DFT results

Within DFT-r2SCAN, a two-dimensional (2D) nanosheet of Li2IrCl6 in R-3 (1-layer-thick film) is found to have a density of states within about 0.2 eV of the Fermi energy of 0.422 states/eV per atom, a DOS spin polarization near EF of -90.76 % and a largest local spin magnetic moment μ_spin of 0.599 Bohr magnetons.

Within DFT-r2SCAN, Sc2GeS in R-3m is found to have a density of states within about 0.2 eV of the Fermi energy of 0.223 states/eV per atom and a Fermi velocity averaged over the Fermi surface of 5.170 10⁵ m/s.

V2Ir3Zn(101) in P4/mmm (10.7 Å thick) was studied in OFR2, where its density of states within about 0.2 eV of the Fermi energy equals 0.801 states/eV per atom.

Within DFT-r2SCAN, BaPd2Ge in R-3m is found to have a density of states within about 0.2 eV of the Fermi energy of 0.572 states/eV per atom and a Fermi velocity averaged over the Fermi surface of 5.890 10⁵ m/s.

Sc2MoGa5(100) in I4mm (15.3 Å thick) was studied in SG4, where its density of states within about 0.2 eV of the Fermi energy equals 0.531 states/eV per atom.

Within r²SCAN-L, Cu2SnS3 in Imm2 is found to have a density of states within about 0.2 eV of the Fermi energy of 0.055 states/eV per atom.

Within DFT-r2SCAN, Nb2W5(0001) in R-3m (6.4 Å thick) is found to have a density of states within about 0.2 eV of the Fermi energy of 0.988 states/eV per atom.

The (001) surface of YIrGa in Pnma (11.5 Å film) was studied in r²SCAN+SOC, where its density of states within about 0.2 eV of the Fermi energy equals 0.625 states/eV per atom.

VPd2NiGe2(001) in P-4m2 (6.6 Å thick) was studied in DFT-PBEsol, where its density of states within about 0.2 eV of the Fermi energy equals 0.746 states/eV per atom, its DOS spin polarization near EF equals 25.98 % and its largest local spin magnetic moment μ_spin equals 1.298 Bohr magnetons.

NiAu4Sn10(10-11) in R-3m (7.9 Å thick) was studied in DFT-PBEsol, where its density of states within about 0.2 eV of the Fermi energy equals 0.457 states/eV per atom.

Within DFT-PBEsol, Co4Pt3(001) in I4/mmm (12.5 Å thick) is found to have a density of states within about 0.2 eV of the Fermi energy of 1.091 states/eV per atom, a DOS spin polarization near EF of -49.73 % and a largest local spin magnetic moment μ_spin of 1.871 Bohr magnetons.

VAu3(0001) in P63/mmc (9.2 Å thick) was studied in DFT (LDA) (remark: not the ground state), where its density of states within about 0.2 eV of the Fermi energy equals 1.144 states/eV per atom, its DOS spin polarization near EF equals 67.04 % and its largest local spin magnetic moment μ_spin equals 2.255 Bohr magnetons.

SrZn(001) in Pnma (15.5 Å thick) was studied in DFT-PBEsol, where its density of states within about 0.2 eV of the Fermi energy equals 0.897 states/eV per atom.

Within HSE12, Ru2NiAl2 in I4mm is found to have a density of states within about 0.2 eV of the Fermi energy of 0.537 states/eV per atom.

BaSn2Ge2(100) in I4/mmm (7.4 Å thick) was studied in DFT-HSE06 (remark: doubtful), where its density of states within about 0.2 eV of the Fermi energy equals 0.417 states/eV per atom.

HfCoSi2(100) in Cmcm (9.3 Å thick) was studied in DFT-HSE06, where its density of states within about 0.2 eV of the Fermi energy equals 0.359 states/eV per atom.